First-principles data

IrSi (Pnma), dissolved W, rich limits set by the pure elements or spontaneous vacancies, ignoring other compounds; PBEsol on r2SCAN geometries (remark: the same calculation in r2SCAN missed its lab check; this route is in doubt); activation energy for Ir-vacancy-mediated diffusion at equilibrium under Ir-rich conditions, referenced to the most stable site 5.48 eV; activation energy for Ir-vacancy-mediated diffusion at equilibrium under Si-rich conditions, referenced to the most stable site 3.57 eV